Compound	Case	Functional	Result
gas-phase protolysis Ru(CH3)Cp(CO)2 + HI → Ru(CH3)I(CO)2 + CpH	-	ωB97X-D3(BJ)	bond length r(Ru–C) (reactant 1, reacting bond) 2.25 Å; Mayer bond order of the reacting Ru-C bond in the first reactant 1.84; Ru partial charge in the first reactant (Hirshfeld scheme) 0.33 e; internuclear distance of the reacting H–I bond in the second reactant 1.61 Å; Mayer bond order of the reacting H-I bond in the second reactant 0.99
product complex of the gas-phase reaction Ru(cyclo[CHCHCHCHN])(EtCp) + Si(NH2)4 → Ru(cyclo[CHCHCHCHN])(NHSi(NH2)3) + EtCpH	singlet; second reactant: a molecular model of an amino group; surface modeled: silicon nitride; EtCpH: 1-ethylcyclopentadiene	ωB97X-D3(BJ)	length of the Ru–C bond that is cleaved in the reaction 2.17 Å; Mayer bond index of the Ru-C bond that the reaction cleaves 1.36; length of the H–N bond that is cleaved in the reaction 2.34 Å; Mayer bond index of the H-N bond that the reaction cleaves 0.00; Ru–N distance (bond formed in the reaction) 2.09 Å; Mayer bond index of the Ru-N bond that the reaction creates 0.64
transition state of the gas-phase reaction Ru(C2H5)Cp(CO)2 + Si(NH2)(OSiH3)3 → Ru(NHSi(OSiH3)3)Cp(CO)2 + C2H6	singlet path, step 3 of 3; second reactant: a molecular model of an amino group on oxide; surface modeled: silicon oxynitride	ωB97X-D3(BJ)	length of the Ru–C bond that is cleaved in the reaction 4.10 Å; Mayer bond index of the Ru-C bond that the reaction cleaves 0.03; length of the H–N bond that is cleaved in the reaction 2.92 Å; Mayer bond index of the H-N bond that the reaction cleaves 0.00; Ru–N distance (bond formed in the reaction) 2.13 Å; Mayer bond index of the Ru-N bond that the reaction creates 0.47
gas-phase ligand exchange Ru(CH$_{2}$CHCH$_{2}$)$_{2}$(cod) + BH$_{3}$ → RuH(CH$_{2}$CHCH$_{2}$)(cod) + BH$_{2}$CH$_{2}$CHCH$_{2}$	cod: 1,5-cyclooctadiene	ωB97X-D3(BJ)	bond length r(Ru–C) (reactant 1, reacting bond) 2.17 Å; Mayer bond order of the reacting Ru-C bond in the first reactant 1.85; Ru partial charge in the first reactant (Hirshfeld scheme) 0.40 e; internuclear distance of the reacting B–H bond in the second reactant 1.20 Å; Mayer bond order of the reacting B-H bond in the second reactant 0.98; Hirshfeld partial charge on the B atom of the second reactant 0.18 e
product complex of the gas-phase ligand exchange Ru(C2H5)Cp(CO)2 + BCl3 → RuCpCl(CO)2 + BCl2CH2CH3	singlet	ωB97X-D3(BJ)	length of the Ru–C bond that is cleaved in the reaction 3.98 Å; Mayer bond index of the Ru-C bond that the reaction cleaves 0.00; length of the B–Cl bond that is cleaved in the reaction 2.11 Å; Mayer bond index of the B-Cl bond that the reaction cleaves 0.61; Ru–Cl distance (bond formed in the reaction) 2.39 Å; Mayer bond index of the Ru-Cl bond that the reaction creates 0.71
gas-phase ligand exchange Ru(acac)2(CO)2 + Al(CH3)3 → Ru(acac)(CH3)(CO)2 + Al(acac)(CH3)2	acac: acetylacetonate	ωB97X-D3(BJ)	interatomic distance R(Ru-C) of the newly created bond in the first product 2.05 Å; Mayer bond order of the first product's new ruthenium–carbon bond 1.11; Hirshfeld charge of Ru in the first product 0.41 e; Al-O distance (new bond, second product) 1.85 Å; BO_Mayer(Al–O) of the new bond in product 2 1.34; Hirshfeld charge on Al in the second product 0.50 e